Simulation summary

We ran PBEsol on a neutral As vacancy in ScAsSe (I4/mmm) (30-atom cell) and found that its theoretical highest occupied to lowest unoccupied eigenvalue gap is 0.000 eV.
When a neutral Sn-site vacancy (site 4 of 4) in ordered Si0.5Sn0.5 (#156) (32-atom supercell) is calculated with PBEsol, the theoretical highest occupied to lowest unoccupied eigenvalue gap is 0.000 eV.